DFT results

| Formula | Symmetry | System | experimental value | Functional | Remark | Result |
|---|---|---|---|---|---|---|
| GeO₂ | - | film, in (001) orientation,, around 9 Å in thickness | - | HSE | - | calculated bandgap 3.6 eV |
| Y2AlGaO6 | R3 | - | - | LDA | doubtful: it includes the strain energy of another functional's geometry | enthalpy of formation -3.4 eV/atom |
| HfSiC₂ | Cmc2₁, #36 | substitutional gallium on the silicon site (Ga_Si), at a (101̄0) biaxial strain of +1.5% (ordered structure's axes), site fraction 1/8 | - | GGA-PBEsol | - | substitutional energy 1.7 eV |
| intermetallic Fe₃Co₂Ni | P4/mmm, #123 | (110) face, 6.0 Å slab | - | GGA-PBEsol | - | density of states N(E) averaged over approximately EF ± 0.2 eV 0.792 states/eV per atom; spin polarization P close to the Fermi level -50.91 %; maximum site-projected spin moment 2.869 μ_B |
| GeS | R3m, #160 | - | GeS (Pnma): band gap = 1.77 eV (298 K) | HSE | doubtful | calculated bandgap 0.9 eV |
| GaAlAs₂ (gallium aluminum arsenide) | Pmc2₁, #26 | - | - | GGA-PBE | - | calculated lowest direct band-gap energy E_dir 1.149 eV |
| Sn₃GeSe₈ | P2/m, #10 | - | - | MACE-MPA-0+D3(BJ) (machine-learned potential) | without LO-TO splitting | maximum zone-center phonon frequency (no LO-TO splitting) 213 cm^-1 |
| IrCuAl2 | Cmme | (110) surface, 8.7 Å film | - | PET-OMat-S (machine-learned potential) | - | surface formation energy 1.5 J/m^2 |
| PbSnSSe | R3m | (11-20) surface, 6.4 Å film | - | HSE | - | conduction band minimum below the vacuum level 3.8 eV |
| PtNiSi₂ (platinum nickel silicide) | Pmn2₁, #31 | - | - | GGA-PBE | doubtful: it includes the strain energy of another functional's geometry | enthalpy of formation -0.5 eV/atom |
| Bi₂In₂As₃Br₃ | - | neutral arsenic-on-indium antisite (As_In) (next to 1 As and 5 Br) in a sheet, 20-atom simulation cell | - | rVV10 | - | geometric thickness (center to center of the outermost atoms) 7.587 angstrom; average outward relaxation of the first-neighbor shell around the defect -0.031 angstrom; maximum change in position of a host atom 0.670 angstrom |
| WMoSe₄ (tungsten molybdenum selenide) | P3̄m1, #164 | - | - | PBE+D3(BJ) | - | a 3.277 angstrom; lattice constant c 25.50 angstrom |
| In₄AlP₅ (indium aluminum phosphide) | Cm, #8 | neutral vacant phosphorus site (Va_P) (site 3 of 5), 30-atom supercell, referenced to the pure elements | - | r²SCAN | - | formation enthalpy 2.9 eV |
| In4Al3GaO12 | R3 | - | - | r²SCAN | - | me* 0.27 m_e |
| In₂SeS | Pmn2₁, #31 | - | - | PET-OMat-S (machine-learned potential) | doubtful: it relaxed to a cell whose proportions differ from the given one's by over 8% | bulk modulus B0 18 GPa |
| Sn₂SiGeO₈ | Immm, #71 | - | - | LDA | - | static k value 13 |
| SnGe | Pmma | (001) surface, 12.5 Å film, hydrogen-capped | - | GGA-PBE | doubtful | density of states N(E) averaged over approximately EF ± 0.2 eV 0.051 states/eV per atom |
| Ge₂Si | C2/m, #12 | (100) face, 17.8 Å slab, dangling bonds saturated with H | - | LDA | - | calculated bandgap 0.8 eV |
| Fe3Ni | Fm-3m | - | - | LDA | - | magnetization M 2.1 Bohr magnetons per atom |
| tetradymite-type Sb₂SeTe₂ | R3̄m, #166 | isolated sheet, 2L | - | PBE+D3(BJ) | - | E_vac − E_VBM 4.7 eV |
| beta-Y2Si2O7 | C2/m | (110) surface, 5.4 Å film | - | GGA-PBEsol | - | conduction band minimum below the vacuum level 2.5 eV |
| intermetallic Mn₂PtNi | Pmmm, #47 | (110) face, 4.2 Å slab | - | LDA | doubtful | density of states N(E) averaged over approximately EF ± 0.2 eV 1.356 states/eV per atom |
| NbMo₂TiN₄ (niobium molybdenum titanium nitride) | P2/m, #10 | substitutional tungsten on the molybdenum site (W_Mo) (site 2 of 2), 12.5% W-doped | - | TPSS | - | density of states N(E) averaged over approximately EF ± 0.4 eV 0.334 states/eV per atom |
| BaSr₄O₅ (barium strontium oxide) | Immm, #71 | - | - | HSE06@PBE | - | calculated bandgap 4.1 eV |